Calculated properties

Task: estimate the optB88-vdW result for Ni_Cu in WMoCuAl5 (P4/mmm, No. 123) (on 1 of 4 sublattice sites) (remark: doubtful: it includes the strain energy of another functional's geometry).
Answer: energy of substitution 0.10 eV

Task: estimate the DFT-PBEsol result for Au_Ag in alpha′-Ag3In (on 1 of 24 sublattice sites).
Answer: energy of substitution -0.22 eV